First-principles data

formula  theory  remark  ΔHr at 298 K [eV]
overall reaction MoBr4(g) + (4/3) NH3(g) = Mo(s) + (2/3) N2(g) + 4 HBr(g)  ωB97M-V with measured sublimation enthalpies  this method missed its lab check  0.45